First-principles data

Compound; System; Theory; Remark; Result
V_O in a-In-Ga-Zn-O (In:Ga:Zn = 1:4:1); averaged across sites; DD-PBE0; "a learned potential made the glass; not checked against measurements"; lowest single-hop barrier, charge +2, vacancy moving 0.69 eV
V_O in a-Ga-Sn-Zn-O (Ga:Sn:Zn = 1:2:4); averaged across sites; r2SCAN; "a learned potential made the glass; not checked against measurements"; lowest single-hop barrier, charge +2, vacancy moving 0.64 eV
interstitial O in amorphous In-Ga-Zn oxide (In:Ga:Zn = 5:1:6); mean over sites; r2SCAN; "a learned potential made the glass; not checked against measurements; it may sooner change its charge at some sites; a lower hop is often missed"; lowest single-hop barrier (charge -2, the spare oxide ion moves on) 0.75 eV
interstitial O in amorphous Ga2O3; mean over sites; HSE06; "a learned potential made the glass; not checked against measurements; it may sooner change its charge at most sites; a lower hop is often missed"; lowest single-hop barrier (charge 0, the O-O bond passes to another pair of O) 1.48 eV
chlorine-on-oxygen substitutional defect in InGaZnO₄ (amorphous, 270 K/ps cooling); averaged across sites; DD-PBE0; "a learned potential made the glass; not checked against measurements; a lower hop is often missed; one hop doesn't show how mobile it is; the sites that gave a value needn't be typical"; lowest energy barrier for one Cl jump between sites at charge state +1 1.81 eV
an O vacancy holding two H in amorphous Ga-Zn oxide (Ga:Zn = 1:5); mean over sites; HSE06; "a learned potential made the glass; not checked against measurements"; "lowest barrier for a single H hop between metal atoms, charge state 0 0.79 eV; lowest single-hop activation energy Ea for hydroxyl formation by one of two metal-bound H, the other staying on a metal (charge 0) 1.76 eV; smallest single-jump barrier from two H on metal atoms to molecular H₂ in the 0 charge state 2.08 eV"
Cl-doped amorphous In-Zn-O (one Cl_O, In:Zn = 1:1); averaged across sites; HSE06 (relaxed in HSE06); "a learned potential made the glass; not checked against measurements; a lower hop is often missed; one hop doesn't show how mobile it is"; lowest energy barrier for one Cl jump between sites at charge state +1 2.10 eV
interstitial H in amorphous In-Sn-Zn oxide (In:Sn:Zn = 3:1:2); mean over sites; DD-PBE0; "a learned potential made the glass; not checked against measurements"; minimum one-hop energy barrier, proton to another O atom, q = +1 0.62 eV
a-In-Ga-O (In:Ga = 1:1) containing an O_i defect; mean over 3 sites with 3 In + 1 Ga around the defect's anion; HSE06; "a learned potential made the glass; not checked against measurements; it may sooner change its charge at some sites; a lower hop is often missed"; lowest single-hop barrier (charge -2, the spare oxide ion moves on) 0.80 eV
a-In-Zn-O (In:Zn = 1:5) containing an F_i defect; averaged across sites; HISS; "a learned potential made the glass; not checked against measurements; a lower hop is often missed; one hop doesn't show how mobile it is"; lowest energy barrier for one F jump between sites at charge state -1 1.05 eV
interstitial O₂ in an amorphous In–Ga–Zn oxide with atomic ratio In:Ga:Zn = 4:1:1; averaged over void-adjacent sites; HISS; "a learned potential made the glass; not checked against measurements; it may sooner change its charge at most sites; a lower hop is often missed; one hop doesn't show how mobile it is; the sites that gave a value needn't be typical"; lowest single-jump migration energy Em of O₂ (charge 0) 1.69 eV
a-In-Zn-O (In:Zn = 1:2) containing an O_i defect; mean over 3 sites with 1 In + 3 Zn around the defect's anion; HSE06; "a learned potential made the glass; not checked against measurements; it may sooner change its charge at some sites; a lower hop is often missed"; lowest single-hop barrier (charge -2, the spare oxide ion moves on) 0.97 eV
interstitial O in amorphous In-Ga-Zn-O with an In:Ga:Zn atomic ratio of 4:2:3; averaged across sites; HISS; "a learned potential made the glass; not checked against measurements; it may sooner change its charge at some sites; a lower hop is often missed; the sites that gave a value needn't be typical"; lowest single-hop barrier (charge -2, the spare oxide ion moves on) 0.70 eV
interstitial O in amorphous In-Ga-Zn-O with an In:Ga:Zn atomic ratio of 3:1:2; averaged across sites; HSE06 (relaxed in HSE06); "a learned potential made the glass; not checked against measurements; it may sooner change its charge at some sites; a lower hop is often missed; the sites that gave a value needn't be typical"; lowest single-hop barrier (charge -2, the spare oxide ion moves on) 0.64 eV
F on O's site in amorphous In-Ga oxide (In:Ga = 3:1); mean over 4 sites with 3 In around the defect's anion; HSE06; "a learned potential made the glass; not checked against measurements; a lower hop is often missed; one hop doesn't show how mobile it is"; lowest energy barrier for one F jump between sites at charge state +1 2.13 eV